First-principles data

Crystal, Space group, Case, Method, Computed band gap [eV]
Sr2MgP2, Cmc21, -, evGW@r2SCAN, 2.32
monoclinic SnSe2O6, P2_1/c, -, HSE12s+SOC, 5.19
fluorite-type barium chloride, -, -, DFT-LDA, 5.10
Sr2SSe, R-3m, -, HISS+SOC, 3.37
SrAg6F8, R-3, -, HSE06 hybrid DFT, 2.47
Mo2Si, I4/mmm, -, HSE06 hybrid DFT, 0.00
monoclinic Ca2HfZrSbP3, Pm, -1% (001) biaxial strain, HSE03+SOC, 0.00
triclinic CsTlCu2Br3Cl, P1, -1.2% (001) biaxial strain, HSE06 hybrid DFT, 3.88
tetragonal Ta2CrIr, P4/mmm, -, HSEsol, 0.00
tetragonal Rh5Cu, P4/mmm, 16 GPa, DFT (PBEsol), 0.00
rhombohedral Ag2CaSrCl6, R3, -, revTPSS, 2.70
LiNbOsSn, F-43m, -, HSE06 hybrid DFT, 0.95
CaLaPd, Cmcm, -, r2SCAN+rVV10, 0.00
orthorhombic Al2In2N2PAs, Pmm2, -, TM, 0.00
tetragonal LiLa2AuO2Te2, P-4m2, "+1.5% biaxial strain in (001), no Poisson relaxation", HISS, 2.35
orthorhombic Ga2Al2PSb3, Pmm2, -, HISS, 1.06
orthorhombic RbAuS2, Pmmm, -, PBE0, 2.12
rhombohedral LaLiSTe, R-3m, -0.75% (10-10) biaxial strain, HSE06 hybrid DFT, 2.87
tetragonal KTaAs2, I-42d, "+1.6% biaxial strain in (001), no Poisson relaxation", HSE06 hybrid DFT, 0.91
orthorhombic ScSn2, Cmcm, -, HSE06 hybrid DFT, 0.00
tetragonal SrMg2Sb2, I4/mmm, -, Hartree-Fock, 5.41
rhombohedral V2AuC, R-3m, -, HISS, 0.00
rhombohedral SrMg2TeO6, R-3, 5 GPa, QSGW, 7.31
Ag2AlIn, R3m, -, HSE06 hybrid DFT, 0.00